bare Au(111), ordered monolayer of the thiol C7H8S (R-SH → RS* + ½ H2, R = benzyl)
functional: optB88-vdW on rev-vdW-DF2 geometries
remark: this kind of calculation missed its lab check; without the metal adatoms that real thiolates bind; without the herringbone reconstruction
SAM packing density with the lowest energy per adsorbate (3.43 vs 3.92 vs 4.58): 4.58 molecules/nm²

clean monoclinic HfO₂(1̄11), ordered monolayer of the thiol C18H38S (R-SH → RS* + H*, R = octadecyl, H* on a surface anion)
functional: rev-vdW-DF2
remark: this kind of calculation missed its lab check; at one density or more, protons moved, so the layer isn't quite the equation's product
most favorable packing density by energy per molecule (2.29 or 4.58): 2.29 molecules/nm²

bare Co(0001) surface, ordered monolayer of the thiol C11H24OS (R-SH → RS* + ½ H2, R = 11-hydroxyundecyl)
functional: r2SCAN+rVV10 on rev-vdW-DF2 geometries
remark: this kind of calculation missed its lab check
SAM packing density with the lowest energy per adsorbate (3.81 vs 4.76 vs 5.44): 5.44 molecules/nm²

bare Cu(111) surface, ordered monolayer of the phosphonic acid C11H25O3P (R-PO(OH)2 → RPO3H* + ½ H2, R = undecyl)
functional: r2SCAN+rVV10 on rev-vdW-DF2 geometries
remark: this kind of calculation missed its lab check
SAM packing density with the lowest energy per adsorbate (3.64 vs 4.55 vs 5.21): 3.64 molecules/nm²

bare W(110), ordered monolayer of the phosphonic acid C10H6F17O3P (R-PO(OH)2 → RPO3H* + ½ H2, R = 1H,1H,2H,2H-perfluorodecyl)
functional: rev-vdW-DF2
remark: this kind of calculation missed its lab check
SAM packing density with the lowest energy per adsorbate (2.36 vs 2.83 vs 3.54): 3.54 molecules/nm²

hydroxylated α-Al2O3(0001), with 15.3 bridging OH per nm², ordered monolayer of the silanetriol C12H28O3Si (O-H* + R-Si(OH)3 → O-Si(OH)2R* + H2O, R = dodecyl)
functional: r2SCAN+rVV10 on rev-vdW-DF2 geometries
remark: this kind of calculation missed its lab check; the silanes aren't cross-linked
most favorable packing density by energy per molecule (3.41 or 5.11): 3.41 molecules/nm²

unmodified Cu₂O (111) surface, ordered monolayer of the phosphonic acid C11H23O3P (R-PO(OH)2 → RPO3H* + H*, R = undec-10-enyl, H* on a surface anion)
functional: optB88-vdW on rev-vdW-DF2 geometries
remark: this kind of calculation missed its lab check; a non-stoichiometric surface may be more stable; at one density or more, not every molecule is bonded to the surface; at one density or more, protons moved, so the layer isn't quite the equation's product; at one density or more, includes a rearrangement of the surface
most favorable packing density by energy per molecule (3.23 or 4.84): 3.23 molecules/nm²

α-cristobalite SiO2(101) with 4.9 single silanols per nm², ordered monolayer of the silanetriol C2H8O3Si (O-H* + R-Si(OH)3 → O-Si(OH)2R* + H2O, R = ethyl)
functional: BEEF-vdW on rev-vdW-DF2 geometries
remark: this kind of calculation missed its lab check; the silanes aren't cross-linked
most favorable packing density by energy per molecule (2.45 or 4.9): 2.45 molecules/nm²